Crystal	Space group	Case	Theory	Anisotropic Eliashberg T_c (r2SCAN, with any spin-orbit correction) [K]
nickel silver silicide Ni2AgSi4	#166	-	anisotropic Eliashberg theory in r2SCAN	0.0
CaZnGe2	P-3m1	spin-orbit: if heavy	anisotropic Eliashberg theory in r2SCAN	0.3
Ca2Zn2Si3	Cmcm	-	anisotropic Eliashberg theory in r2SCAN	0.6
CaIn7 intermetallic	#225	-	anisotropic Eliashberg theory in r2SCAN	5.1